compound, symmetry, case, method, remark, result
Ba2P2TeO9, P-1, "Te antisite on the Ba site (Te_Ba), 2i position, fractional coordinates 0.37, 0.81, 0.42", r2SCAN with HSE06 band edges, -, unpaired electrons (charge +2) 0.00; unpaired electrons (charge +1) 1; unpaired electrons (charge 0) 0.00; unpaired electrons (charge -1) 1; unpaired electrons (charge -2) 0.00
Sr2Sb2O2Se3, C2/m, Te-on-Sb substitution (Te_Sb), r2SCAN with HSE06 band edges, "further charges may be stable; By its imaginary polar vibration the perfect crystal would distort at 0 K, and these numbers are for the undistorted form", transition level above valence band (+1/-1) 0.46 eV; transition level below conduction band (+1/-1) 0.70 eV
RbZn2(BO3)Cl2, R32, F-on-O substitution (F_O), HSE06 hybrid DFT, -, transition level above valence band (+1/-1) 4.11 eV; transition level below conduction band (+1/-1) 1.50 eV
TiNb4(1 1 1) surface, Fmmm, "top layer a half-occupied layer of Ti, then Nb", r2SCAN meta-GGA, -, work function 3.96 eV